Nb2O5 [P1], O vacancy, site 1a at 0.86 0.31 0.41, in the growth that favours it most | r2SCAN with HSE06 band edges (remark: further charges may be stable) | formation energy with the Fermi level at midgap: -0.35 eV
KLiSn [I4/mmm, tetragonal] | r²SCAN | fraction of daylight transmitted by a 10-nm-thick film: 66 %